DFT-LDA predicts that the NbOI2-type phase of monolayer NbOI2 (at +2% strain along the metal-oxygen chain axis with the other axis held, relaxed from a polar start) (remark: not checked against measurements) has a 2D stress along the metal-oxygen chain axis (positive if tensile) of 2.61 N/m and a 2D stress along the halogen-bridged axis (positive if tensile) of 0.11 N/m.